Calculated properties

At the RPBE on rescaled r²SCAN geometries level, a freestanding (100) thin film (t = 1.03 nm) of cubic OsSi [Pm-3m] (7 atomic layers, both faces Si-terminated, 300 K, current along [011]) (remark: not checked against measurements; functionals differ widely on its moments) shows a ballistic conductance per unit width for a Fermi level shift of -0.2 eV of 10.2 G₀/nm, a ballistic conductance per unit width for a Fermi level shift of -0.1 eV of 10.8 G₀/nm, a ballistic conductance per unit width for a Fermi level shift of +0.1 eV of 11.6 G₀/nm and a ballistic conductance per unit width for a Fermi level shift of +0.2 eV of 10.3 G₀/nm.
According to r2SCAN, a freestanding (110) thin film (t = 4.91 nm) of cubic Mo [Im-3m] (22 atomic layers, 300 K, current along [001]) (remark: not checked against measurements) has a ballistic conductance per unit width for a Fermi level shift of -0.2 eV of 73.8 G₀/nm, a ballistic conductance per unit width for a Fermi level shift of -0.1 eV of 75.6 G₀/nm, a ballistic conductance per unit width for a Fermi level shift of +0.1 eV of 79.8 G₀/nm and a ballistic conductance per unit width for a Fermi level shift of +0.2 eV of 85.2 G₀/nm.
According to r2SCAN, a freestanding (0001) thin film (t = 1.75 nm) of hexagonal TaSi2 [P6_222] (8 atomic layers, 300 K, current along [11-20]) (remark: not checked against measurements) has a ballistic Landauer conductance per width of 10.4 G₀/nm, a ballistic conductance per unit cross-sectional area of 0.463 ×10¹⁵ S/m², a Sharvin conductance per unit area relative to the bulk value of 1.24 and a σ/σ_bulk (same constant τ) of 0.916.
At the r2SCAN level, a freestanding (110) thin film (t = 3.1 nm) of cubic ScAl [Pm-3m] (13 atomic layers, 300 K, current along [1-10]) (remark: not checked against measurements) shows a ballistic conductance per unit width for a Fermi level shift of -0.2 eV of 15.0 G₀/nm, a ballistic conductance per unit width for a Fermi level shift of -0.1 eV of 14.9 G₀/nm, a ballistic conductance per unit width for a Fermi level shift of +0.1 eV of 14.9 G₀/nm and a ballistic conductance per unit width for a Fermi level shift of +0.2 eV of 16.0 G₀/nm.
At the PBEsol level, a freestanding (111) thin film (t = 0.4 nm) of cubic Ni [Fm-3m] (2 atomic layers, 300 K, current along [1-21]) (remark: not checked against measurements) shows a ballistic conductance per unit width for a Fermi level shift of -0.2 eV of 9.06 G₀/nm, a ballistic conductance per unit width for a Fermi level shift of -0.1 eV of 8.93 G₀/nm, a ballistic conductance per unit width for a Fermi level shift of +0.1 eV of 9.31 G₀/nm and a ballistic conductance per unit width for a Fermi level shift of +0.2 eV of 9.52 G₀/nm.
At the PBEsol on rescaled r²SCAN geometries level, a free-standing 0.71 nm thick (111) film of Au [Fm-3m] (3 atomic layers, with 6.8 N atoms/nm² adsorbed in an ordered layer on the top face, 300 K, current along [10-1]) (remark: not checked against measurements) shows a ballistic conductance per unit width for a Fermi level shift of -0.2 eV of 4.65 G₀/nm, a ballistic conductance per unit width for a Fermi level shift of -0.1 eV of 4.92 G₀/nm, a ballistic conductance per unit width for a Fermi level shift of +0.1 eV of 4.55 G₀/nm and a ballistic conductance per unit width for a Fermi level shift of +0.2 eV of 3.75 G₀/nm.
At the r2SCAN level, a freestanding (111) thin film (t = 2.92 nm) of cubic TaN [Fm-3m] (23 atomic layers, both faces Ta-terminated, 300 K, current along [10-1]) (remark: not checked against measurements) shows a ballistic Landauer conductance per width of 35.4 G₀/nm, a ballistic conductance per unit cross-sectional area of 0.940 ×10¹⁵ S/m², a Sharvin conductance per unit area relative to the bulk value of 0.571 and a σ/σ_bulk (same constant τ) of 0.396.
At the r2SCAN level, a free-standing 0.78 nm thick (10-11) film of NbSi2 [P6222] (20 atomic layers, both faces Si-terminated and cut 0.67 Å above the next Si layer, 300 K, current along [1-210]) (remark: not checked against measurements; partly reconstructed from the ideal cut) shows a ballistic conductance per unit width for a Fermi level shift of -0.2 eV of 1.85 G₀/nm, a ballistic conductance per unit width for a Fermi level shift of -0.1 eV of 1.32 G₀/nm, a ballistic conductance per unit width for a Fermi level shift of +0.1 eV of 1.70 G₀/nm and a ballistic conductance per unit width for a Fermi level shift of +0.2 eV of 1.18 G₀/nm.
According to PBEsol + non-self-consistent spin-orbit coupling on rescaled r²SCAN geometries, a free-standing 1.34 nm thick (0001) film of Re [P63/mmc] (6 atomic layers, 300 K, current along [11-20]) (remark: not checked against measurements) has a ballistic Landauer conductance per width of 19.1 G₀/nm, a ballistic conductance per unit cross-sectional area of 1.11 ×10¹⁵ S/m², a Sharvin conductance per unit area relative to the bulk value of 1.14 and a σ/σ_bulk (same constant τ) of 1.16.
At the RPBE on rescaled r²SCAN geometries level, a free-standing 1.78 nm thick (10-10) film of Ti [P63/mmc] (14 atomic layers, both faces Ti-terminated and cut 0.85 Å above the next layer, 300 K, current along [0001]) (remark: not checked against measurements; functionals differ widely on its moments) shows a ballistic conductance per unit width for a Fermi level shift of -0.2 eV of 10.1 G₀/nm, a ballistic conductance per unit width for a Fermi level shift of -0.1 eV of 10.4 G₀/nm, a ballistic conductance per unit width for a Fermi level shift of +0.1 eV of 14.0 G₀/nm and a ballistic conductance per unit width for a Fermi level shift of +0.2 eV of 17.8 G₀/nm.
At the r2SCAN level, a free-standing 0.78 nm thick (111) film of OsAl [Pm-3m] (9 atomic layers, both faces Al-terminated, 300 K, current along [1-21]) (remark: not checked against measurements) shows a ballistic conductance per unit width for a Fermi level shift of -0.2 eV of 8.19 G₀/nm, a ballistic conductance per unit width for a Fermi level shift of -0.1 eV of 6.54 G₀/nm, a ballistic conductance per unit width for a Fermi level shift of +0.1 eV of 7.74 G₀/nm and a ballistic conductance per unit width for a Fermi level shift of +0.2 eV of 7.36 G₀/nm.
According to PBEsol on rescaled r²SCAN geometries, a free-standing 1.96 nm thick (111) film of Al2Sc [Fd-3m] (17 atomic layers, both faces Al-terminated and cut 1.64 Å above the next Sc layer, 300 K, current along [10-1]) (remark: not checked against measurements) has a ballistic conductance per unit width for a Fermi level shift of -0.2 eV of 13.6 G₀/nm, a ballistic conductance per unit width for a Fermi level shift of -0.1 eV of 12.3 G₀/nm, a ballistic conductance per unit width for a Fermi level shift of +0.1 eV of 9.26 G₀/nm and a ballistic conductance per unit width for a Fermi level shift of +0.2 eV of 8.78 G₀/nm.
According to RPBE on rescaled r²SCAN geometries, a freestanding (112) thin film (t = 0.47 nm) of tetragonal Al3Hf [I4/mmm] (D022 structure, 2 atomic layers, 300 K, current along [1-10]) (remark: not checked against measurements) has a ballistic Landauer conductance per width of 2.26 G₀/nm, a ballistic conductance per unit cross-sectional area of 0.369 ×10¹⁵ S/m², a Sharvin conductance per unit area relative to the bulk value of 0.811 and a σ/σ_bulk (same constant τ) of 0.581.
At the r2SCAN level, a freestanding (001) thin film (t = 0.7 nm) of tetragonal Pt2Si [I4/mmm] (5 atomic layers, both faces Si-terminated, 300 K, current along [110]) (remark: not checked against measurements) shows a ballistic conductance per unit width for a Fermi level shift of -0.2 eV of 5.76 G₀/nm, a ballistic conductance per unit width for a Fermi level shift of -0.1 eV of 6.01 G₀/nm, a ballistic conductance per unit width for a Fermi level shift of +0.1 eV of 6.07 G₀/nm and a ballistic conductance per unit width for a Fermi level shift of +0.2 eV of 6.06 G₀/nm.
At the PBEsol + non-self-consistent spin-orbit coupling on rescaled r²SCAN geometries level, a freestanding (101) thin film (t = 1.88 nm) of tetragonal Os2Al3 [I4/mmm] (31 atomic layers, both faces Al-terminated and cut 0.59 Å above the next Al layer, 300 K, current along [1-1-1]) (remark: not checked against measurements; functionals differ widely on its moments; run without spin, though it may be magnetic) shows a ballistic Landauer conductance per width of 4.59 G₀/nm, a ballistic conductance per unit cross-sectional area of 0.189 ×10¹⁵ S/m², a Sharvin conductance per unit area relative to the bulk value of 0.656 and a σ/σ_bulk (same constant τ) of 0.429.
At the PBEsol on rescaled r²SCAN geometries level, a freestanding (010) thin film (t = 1.73 nm) of orthorhombic ZrSi2 [Cmcm] (11 atomic layers, both faces Si-terminated and cut 2.14 Å above the next Zr layer, 300 K, current along [100]) (remark: not checked against measurements) shows a ballistic Landauer conductance per width of 12.0 G₀/nm, a ballistic conductance per unit cross-sectional area of 0.539 ×10¹⁵ S/m², a Sharvin conductance per unit area relative to the bulk value of 1.58 and a σ/σ_bulk (same constant τ) of 1.26.
According to PBEsol on rescaled r²SCAN geometries, a freestanding (110) thin film (t = 1.7 nm) of cubic AuAl2 [Fm-3m] (8 atomic layers, 300 K, current along [1-10]) (remark: not checked against measurements) has a ballistic Landauer conductance per width of 15.2 G₀/nm, a ballistic conductance per unit cross-sectional area of 0.692 ×10¹⁵ S/m², a Sharvin conductance per unit area relative to the bulk value of 0.965 and a σ/σ_bulk (same constant τ) of 0.805.
According to PBEsol + non-self-consistent spin-orbit coupling on rescaled r²SCAN geometries, a freestanding (100) thin film (t = 0.69 nm) of tetragonal NbAs [I4_1md] (4 atomic layers, with 2.4 Cl atoms/nm² adsorbed in an ordered layer on the top face, 300 K, current along [001]) (remark: not checked against measurements; a slightly lower magnetic state may exist) has a ballistic Landauer conductance per width of 1.57 G₀/nm, a ballistic conductance per unit cross-sectional area of 0.177 ×10¹⁵ S/m², a Sharvin conductance per unit area relative to the bulk value of 8.79 and a σ/σ_bulk (same constant τ) of 6.56.
At the PBEsol + non-self-consistent spin-orbit coupling on rescaled r²SCAN geometries level, a freestanding (101) thin film (t = 1.25 nm) of orthorhombic IrSi [Pnma] (18 atomic layers, both faces Ir-terminated and cut 0.21 Å above the next Si layer, 300 K, current along [10-1]) (remark: not checked against measurements; functionals differ widely on its moments) shows a ballistic Landauer conductance per width of 5.03 G₀/nm, a ballistic conductance per unit cross-sectional area of 0.314 ×10¹⁵ S/m², a Sharvin conductance per unit area relative to the bulk value of 1.20 and a σ/σ_bulk (same constant τ) of 0.909.
At the PBEsol on rescaled r²SCAN geometries level, a freestanding (100) thin film (t = 0.8 nm) of tetragonal CuAl2 [I4/mcm] (8 atomic layers, both faces Al-terminated and cut 1.09 Å above the next Al layer, with 3.5 N atoms/nm² adsorbed in an ordered layer on the top face, 300 K, current along [001]) (remark: not checked against measurements; partly reconstructed from the ideal cut) shows a ballistic conductance per unit width for a Fermi level shift of -0.2 eV of 4.88 G₀/nm, a ballistic conductance per unit width for a Fermi level shift of -0.1 eV of 5.67 G₀/nm, a ballistic conductance per unit width for a Fermi level shift of +0.1 eV of 4.85 G₀/nm and a ballistic conductance per unit width for a Fermi level shift of +0.2 eV of 4.59 G₀/nm.
According to PBEsol on rescaled r²SCAN geometries, a freestanding (100) thin film (t = 1.16 nm) of cubic Mo3Si [Pm-3n] (9 atomic layers, both faces Mo/Si-terminated, 300 K, current along the more conductive in-plane <100> axis) (remark: not checked against measurements) has a ballistic conductance per unit width for a Fermi level shift of -0.2 eV of 12.3 G₀/nm, a ballistic conductance per unit width for a Fermi level shift of -0.1 eV of 11.8 G₀/nm, a ballistic conductance per unit width for a Fermi level shift of +0.1 eV of 13.0 G₀/nm and a ballistic conductance per unit width for a Fermi level shift of +0.2 eV of 13.4 G₀/nm.
According to PBEsol + non-self-consistent spin-orbit coupling on rescaled r²SCAN geometries, a freestanding (10-10) thin film (t = 1.17 nm) of trigonal Pd2Al3 [P-3m1] (10 atomic layers, both faces Al-terminated, 300 K, current along [1-210]) (remark: not checked against measurements) has a ballistic conductance per unit width for a Fermi level shift of -0.2 eV of 7.04 G₀/nm, a ballistic conductance per unit width for a Fermi level shift of -0.1 eV of 7.15 G₀/nm, a ballistic conductance per unit width for a Fermi level shift of +0.1 eV of 6.90 G₀/nm and a ballistic conductance per unit width for a Fermi level shift of +0.2 eV of 8.08 G₀/nm.
According to PBEsol + non-self-consistent spin-orbit coupling on rescaled r²SCAN geometries, a free-standing 3.01 nm thick (11-20) film of Os [P63/mmc] (22 atomic layers, 300 K, current along [1-100]) (remark: not checked against measurements; functionals differ widely on its moments) has a ballistic conductance per unit width for a Fermi level shift of -0.2 eV of 20.7 G₀/nm, a ballistic conductance per unit width for a Fermi level shift of -0.1 eV of 21.0 G₀/nm, a ballistic conductance per unit width for a Fermi level shift of +0.1 eV of 19.9 G₀/nm and a ballistic conductance per unit width for a Fermi level shift of +0.2 eV of 19.8 G₀/nm.
At the r2SCAN level, a freestanding (111) thin film (t = 0.64 nm) of cubic Nb3Al [Pm-3n] (9 atomic layers, both faces Al-terminated, 300 K, current along [1-21]) (remark: not checked against measurements) shows a ballistic conductance per unit width for a Fermi level shift of -0.2 eV of 3.60 G₀/nm, a ballistic conductance per unit width for a Fermi level shift of -0.1 eV of 3.32 G₀/nm, a ballistic conductance per unit width for a Fermi level shift of +0.1 eV of 2.44 G₀/nm and a ballistic conductance per unit width for a Fermi level shift of +0.2 eV of 2.28 G₀/nm.